DFT results

Calculations on GaCd<sub>2</sub>Ag (R3m) (on the lattice of AgZn2Ga) with r²SCAN yield a nearest-neighbor distance averaged over all atoms of 2.723 Å and an average Cd-site bond length (12 nearest neighbors) of 2.824 Å. Calculations on VLiTe<sub>2</sub> (P6<sub>3</sub>/mmc) (-1% biaxial strain in the (0001) plane) with LDA yield a strain energy E<sub>s</sub> of 1.623 meV atom⁻¹ and an average in-plane stress (tensile positive) of -1.307 GPa. With r²SCAN, we obtain for AlGaSc<sub>2</sub>N<sub>4</sub> (P3m1) a CBM effective mass of 0.30 mₑ. Calculations on Zn<sub>2</sub>PdLa (R3m) with r2SCAN+D3(BJ)-ATM yield a formation enthalpy of -0.53 eV atom⁻¹. Calculations on SnZn<sub>2</sub>Ti<sub>3</sub> (P4/mmm) with r²SCAN (remark: without LO-TO splitting) yield a top zone-centre optical mode of 237 1/cm. Calculations on CdScLaMg (F-43m) with SevenNet-0 (machine-learned potential) yield a volume per atom of 26.6 Å³ per atom. Calculations on Sn<sub>2</sub>InAu (P4/mmm) with GGA-PBEsol yield a B<sub>0</sub> of 57 GPa. Calculations on Mg3Pt2Ag (P4/mmm) with AM05 yield a D(E) averaged from about 0.2 eV below to about 0.2 eV above E<sub>F</sub> of 0.261 states/eV per atom. Calculations on InBiTe2 (R-3m) with GAM yield an elastic tensor component C<sub>44</sub> of 15.94 GPa, a polycrystalline Poisson's ratio ν (Hill average) of 0.232, an aggregate compressional wave velocity V<sub>P</sub> of 2.586 km/s, a speed of sound (shear waves, polycrystal) of 1.527 km/s and an elastic-constant Debye temperature T<sub>D</sub> of 148.5 K. Calculations on BaCaSr2Au8 (C2/m) with HISS yield a volume per atom of 26.0 Å³ per atom. Calculations on Pd<sub>5</sub>Mo (Cmmm) with r²SCAN yield a volume per atom of 14.9 Å³ per atom. Calculations on YCuZn4 (R3m) with HSE yield a formation enthalpy of -0.17 eV atom⁻¹. With GGA-PBEsol, we obtain for Cu2NiSiS4 (I-42m) (remark: not the ground state) a speed of sound (shear waves, polycrystal) of 2.659 km/s and an elastic-constant Debye temperature T<sub>D</sub> of 349.0 K. Calculations on Ge4Sn (C2/m) with HISS (remark: doubtful) yield a calculated bandgap of 0.41 eV. With r²SCAN, we obtain for ordered In0.5Al0.25Ga0.25P0.25As0.75 (Cm) a formation enthalpy of -0.46 eV atom⁻¹. With WC, we obtain for AlGa<sub>3</sub>Sb<sub>2</sub>As<sub>2</sub> (Fmm2) a formation enthalpy of -0.21 eV atom⁻¹.